Calculated properties

Task: estimate the r2SCAN result for Ca5GaGe2 (space group I4/mcm, #140).
Answer: a-axis lattice constant 7.756 Å and c-axis lattice parameter 14.95 Å

Task: estimate the HSE06 result for Pd4Au4Bi (space group C2/m, #12).
Answer: electronic DOS in a window of about ±0.4 eV centered on the Fermi energy 0.287 states/eV per atom

Q: What does N12 give for a neutral Au interstitial in LaAu4Ga3 (space group P4/mmm) (32-atom cell, from the pure elements) (remark: doubtful: it includes the strain energy of another functional's geometry)?
A: The defect formation energy is -0.20 eV.

Task: estimate the r2SCAN result for the (110) surface of Fe3Co3Ni (space group I4mm) (8.7 Å film).
Answer: surface energy 2.49 J m⁻²

Task: estimate the r²SCAN-L result for WP2 (tungsten diphosphide) (space group C2/m, #12) (remark: doubtful: it includes the strain energy of another functional's geometry).
Answer: E_f -0.32 eV atom⁻¹

Task: estimate the r2SCAN result for the (010) facet of InGa3PAs3 (space group P1, #1) (6.0 Å film).
Answer: electron affinity (EA) 4.69 eV

Task: estimate the HSE06 result for the (010) facet of ordered Cd0.5Zn0.5Te (space group Pmc2_1, #26) (7.7 Å film).
Answer: surface energy 0.23 J m⁻²

Task: estimate the BEEF-vdW result for a neutral titanium vacancy (V_Ti) (next to 4 Al and 8 Ti) in Ti4CuAl (space group P4/mmm, #123) (24-atom cell, from the pure elements).
Answer: defect formation energy 2.33 eV

Q: What does r2SCAN give for TiCr2 (space group Fd-3m)?
A: The a-axis lattice constant is 6.809 Å.
When TiCr2 (Fd-3m) is measured, a = 6.943 Å (C15).

Task: estimate the BEEF-vdW result for CaYRhGa (space group Amm2).
Answer: electronic DOS in a window of about ±0.2 eV centered on the Fermi energy 0.697 states/eV per atom and Fermi velocity averaged over the Fermi surface 3.583 10⁵ m/s

Q: What does PBEsol give for RbK2ReO4 (space group I-4, #82) (remark: doubtful)?
A: The harmonic average of the effective mass of holes over crystal directions is 4.942 m0.

Task: estimate the PBEsol result for the (11-20) facet of anti-CdCl2-type caesium oxide (6.2 Å film).
Answer: E_vac − E_VBM 2.41 eV

Task: estimate the HSE06+D3(BJ) result for CuI2O6 (space group P2_1/m, #11).
Answer: calculated energy separation between the highest filled and lowest empty states 3.473 eV and maximum site-projected spin moment 0.781 μ_B

Q: What does PBEsol give for the (100) facet of PtAu3In2 (space group C2/m, #12) (12.7 Å film)?
A: The work function is 4.58 eV.

Task: estimate the r²SCAN+D3(BJ)-ATM result for antimony at the sulfur position (Sb_S) in LiAgAl2S4 (space group I-4, #82) (1 in 16).
Answer: net spin magnetic moment per cell 1 μ_B and maximum site-projected spin moment 0.291 μ_B

Q: What does BEEF-vdW give for a 2D sheet of ZrSn2Se6 (space group R-3, #148) (3 layers)?
A: The electron affinity (EA) is 5.97 eV.

Task: estimate the LDA result for CaC12 (space group P6/mmm, #191).
Answer: electronic DOS in a window of about ±0.4 eV centered on the Fermi energy 0.187 states/eV per atom

Task: estimate the GAM result for a neutral gallium vacancy (V_Ga) (site 1 of 3) in In3Ga3Se5Te (space group P3m1, #156) (48-atom cell, from the pure elements) (remark: doubtful: it includes the strain energy of another functional's geometry).
Answer: defect formation energy 1.69 eV

Task: estimate the HSE06 result for the (110) facet of K2NaCrF6 (space group Fm-3m, #225) (8.8 Å film).
Answer: E_vac − E_VBM 7.00 eV

Q: What does LDA give for the (001) facet of ordered Si0.5Sn0.5 (space group I2_13, #199) (10.7 Å film, hydrogen-capped)?
A: The work function is 4.16 eV.

Q: What does TM give for a 2D sheet of 3R-Lu2CCl2 (2 layers)?
A: The electron affinity (EA) is 4.76 eV.

Task: estimate the LDA result for Cu3AgSb4S8 (space group Pm, #6) (remark: doubtful: it includes the strain energy of another functional's geometry).
Answer: ΔE_mix vs. Pnma CuSbS2 and Pnma AgSbS2 3.359 meV per atom

Q: What does PET-MAD-S 1.6 (machine-learned potential) give for Ta2Al (space group I4/mcm, #140)?
A: The cell volume per atom is 17.0 Å³/atom.

Q: What does PET-OMAD-S (machine-learned potential) give for In4AlGaAs4Sb2 (space group C2/m, #12)?
A: The E_f is -0.06 eV atom⁻¹.